Simulation summary

transition-state theory on PBE0-D3(BJ) on r2SCAN+rVV10 geometries gives one HCl molecule in Si32P4O74 model of phosphosilicate glass with one phosphorus atom per eight silicon atoms (remark: not checked against measurements; the glass is a bond-switching model; for the intact gas, which may also react with the glass; uncertain by an order of magnitude or more; a real film may be far more permeable; in some cells a lower path may be missing) a log10 of the permeability in mol/(m s Pa) (dilute gas, 200 °C, median over 5 cells) of -27.6, a log10 of the permeability in mol/(m s Pa) (dilute gas, 400 °C, median over 5 cells) of -23.8 and a log10 of the permeability in mol/(m s Pa) (dilute gas, 900 °C, median over 5 cells) of -19.8.

transition-state theory on PBE0-D3(BJ) on r2SCAN+rVV10 geometries predicts that one He atom in GeS2 in non-crystalline form (remark: not checked against measurements; a learned potential made the glass; uncertain by an order of magnitude or more; a real film may be far more permeable; in some cells a lower path may be missing) has a log10 of the permeability in mol/(m s Pa) (dilute gas, 25 °C, median over 5 cells) of -17.3, a log10 of the permeability in mol/(m s Pa) (dilute gas, 200 °C, median over 5 cells) of -15.7 and a log10 of the permeability in mol/(m s Pa) (dilute gas, 400 °C, median over 5 cells) of -14.8.

transition-state theory on r2SCAN+rVV10 predicts that one CH4 molecule in amorphous carbon hydrogenated to 36 at.% H (model composition C96H54) (remark: not checked against measurements; the glass is a bond-switching model; uncertain by an order of magnitude or more; a real film may be far more permeable; in some cells a lower path may be missing) has a log10 of the permeability in mol/(m s Pa) (dilute gas, 25 °C, median over 5 cells) of -58.3, a log10 of the permeability in mol/(m s Pa) (dilute gas, 200 °C, median over 5 cells) of -42.4 and a log10 of the permeability in mol/(m s Pa) (dilute gas, 400 °C, median over 5 cells) of -34.3.

transition-state theory on r2SCAN+rVV10 gives one CH4 molecule in amorphous hydrogenated silicon with 10 at.% hydrogen content (simulated as H12Si108) (site: one cell's bottleneck, ring: 16 Si, center to nearest atom of undisturbed glass: 1.46 Å, shortest contact: H–H 1.82 Å) (remark: not checked against measurements; a learned potential made the glass; uncertain by an order of magnitude or more; a real film may be far more permeable) a log10 of the permeability in mol/(m s Pa) (that cell's, dilute gas, 25 °C) of -53.6, a log10 of the permeability in mol/(m s Pa) (that cell's, dilute gas, 200 °C) of -39.5 and a log10 of the permeability in mol/(m s Pa) (that cell's, dilute gas, 400 °C) of -32.3.

transition-state theory on rev-vdW-DF2 on r2SCAN+rVV10 geometries predicts that one HCl molecule in a-SiO2 with OH:Si = 1:6 (Si36O75H6 cell) (remark: not checked against measurements; the glass is a bond-switching model; uncertain by an order of magnitude or more; a real film may be far more permeable; in some cells the top is approximate, as no saddle converged, or a lower path may be missing) has a log10 of the permeability in mol/(m s Pa) (dilute gas, 200 °C, median over 5 cells) of -23.6 and a log10 of the permeability in mol/(m s Pa) (dilute gas, 400 °C, median over 5 cells) of -21.1.

transition-state theory on r2SCAN+rVV10 predicts that one N2 molecule in non-crystalline SiO2 of normal mass density from a bond-switching simulation (remark: this method missed its lab check on average over such films; the glass is a bond-switching model; uncertain by an order of magnitude or more; this model of silica is too open, and so too permeable; in some cells the top is approximate, as no saddle converged) has a log10 of the permeability in mol/(m s Pa) (dilute gas, 25 °C, median over 5 cells) of -28.5, a log10 of the permeability in mol/(m s Pa) (dilute gas, 200 °C, median over 5 cells) of -23.6, a log10 of the permeability in mol/(m s Pa) (dilute gas, 400 °C, median over 5 cells) of -21.1 and a log10 of the permeability in mol/(m s Pa) (dilute gas, 900 °C, median over 5 cells) of -18.5.

transition-state theory on PBE0-D3(BJ) on r2SCAN+rVV10 geometries predicts that one triplet O2 molecule in carbon-doped oxide (SiCOH) with two CH3 for every three Si (amorphous Si27C18O45H54 model) (remark: not checked against measurements; the glass is a bond-switching model; the search can miss sites where the gas takes an electron or reacts; uncertain by an order of magnitude or more; a real film may be far more permeable; in some cells what the saddle joins is unconfirmed, or the top is approximate, as no saddle converged, or the gas only turns or shifts at the saddle) has a log10 of the permeability in mol/(m s Pa) (dilute gas, 25 °C, median over 5 cells) of -17.9, a log10 of the permeability in mol/(m s Pa) (dilute gas, 200 °C, median over 5 cells) of -16.6 and a log10 of the permeability in mol/(m s Pa) (dilute gas, 400 °C, median over 5 cells) of -15.8.

transition-state theory on r2SCAN+rVV10 gives one H2 molecule in organosilicate glass (SiCOH) with CH3/Si = 1 (Si22C22O33H66 model) (remark: not checked against measurements; the glass is a bond-switching model; uncertain by an order of magnitude or more; a real film may be far more permeable) a log10 of the permeability in mol/(m s Pa) (dilute gas, 25 °C, median over 5 cells) of -15.9, a log10 of the permeability in mol/(m s Pa) (dilute gas, 200 °C, median over 5 cells) of -14.6 and a log10 of the permeability in mol/(m s Pa) (dilute gas, 400 °C, median over 5 cells) of -13.9.